Computed values

formula, space group, theory, result
K3PaNb2O9, "P-3m1, trigonal", DFT (r2SCAN), electron effective mass 1.00 m_e
Ag2HgSnF8, "P2/m, monoclinic", DFT (r2SCAN), energy above the ground-state hull 23 meV/atom; cohesion energy 3.31 eV per atom; density ρ 5.87 g/cm^3; DFT+SOC formation energy -1.924 eV per atom
tantalum diselenide, "P-1, triclinic", hybrid DFT (HSE06), max abs(m) in Ta atomic spheres 0.17 μ_B
IrCuZnGa, "I-4m2, tetragonal", DFT (r2SCAN), C11 237 GPa; C12 149 GPa; C13 166 GPa; C33 236 GPa; C44 69.8 GPa; C66 110 GPa
Ca6Ag2P, P21/c, hybrid DFT (HSE06), calculated band gap 0.00 eV
lanthanum diselenide, "P21/c, monoclinic", r2SCAN+rVV10, mean Bader effective charge Q_B of La 1.83 e; mean Bader effective charge Q_B of Se -0.92 e
ordered NiGa0.25Al0.75, "P4/mmm, tetragonal", DFT (r2SCAN), reflectance at 450 nm 46 %; reflectance at 550 nm 37 %; reflectance at 633 nm 32 %; reflectance at 650 nm 33 %
YNi5Ge2, "Immm, orthorhombic", DFT (r2SCAN), Drude plasma energy ħΩ_p 3.09 eV; rms electron group velocity at E_F 2.87 ×10⁵ m/s; ρλ 17.4 ×10⁻¹⁶ Ω m²; lowest free-carrier plasma energy 2.82 eV; plasma frequency along the direction where it is highest 3.27 eV; resistivity–mean free path product along the best axis 15.3 ×10⁻¹⁶ Ω m²